First-principles data

tetragonal YNi$_4$As$_2$ (space group #136), (001) surface, film 5.6 angstroms in thickness by r²SCAN -> mean nearest-neighbour (NN) spacing 2.385 Å, film thickness t from the outermost nuclear positions 4.014 Å, separation of the closest pair of atoms 2.273 Å